DFT results

When BaCaMgP₂ in Cmc2₁ (temperature: 300, mass of: Ba, mass: 40.0) is calculated with Boltzmann equation in r2SCAN, with Ba's mass set to 40, the average lattice thermal conductivity at 300 K (BTE, r2SCAN) with the atomic mass of one element changed is 3.48 W/(m·K), the maximum directional κ_L at 300 K from the r2SCAN phonon Boltzmann transport equation with one element's mass modified is 4.60 W/(m·K), the lattice thermal conductivity along the least conductive direction at 300 K (BTE, r2SCAN, one element's atomic mass modified) is 2.65 W/(m·K), the lattice thermal conductivity anisotropy κ_max/κ_min at 300 K with one element's mass changed (BTE, r2SCAN) is 1.73, the r2SCAN BTE isotope-pure κ_ph at T = 300 K, averaged over directions, with one element assigned a different mass is 3.51 W/(m·K) and the mean relative phonon linewidth at 300 K (BTE, r2SCAN, one element's mass changed) is 1.39 %.
When SrGe₂O₃ in Cmcm is calculated with HSE06, on the structure from r2SCAN+rVV10, of the electrons alone, at long wavelengths, the birefringence at the HSE06 level is 0.046 and the n_HSE06 is 2.033.
We ran r2SCAN on Ti₆Rh₇Al₁₆ in Fm3̄m (remark: the magnetic order is undecided) and found that its site magnetic moment (max.) is 0.08 μB, its saturation magnetic polarisation J_s is 0.02 T, its magnitude of the spin polarisation of the Fermi-level density of states is 8 % and its energy advantage of parallel spin alignment over the best alternative arrangement is 0.0 meV per magnetic atom.
When Ge₃Te₄ in R3̄m is calculated with Eliashberg theory (on r2SCAN's linear response, with PBEsol's spin-orbit correction), the coherence length ξ of the defect-free superconductor from r2SCAN, with any correction for spin-orbit interaction is 59 nm, the λ⟨ω²⟩ (r2SCAN, with any SOC correction) is 99 meV² and the Allen-Dynes logarithmic average frequency ω_ln (r2SCAN, any SOC correction included) is 7.6 meV.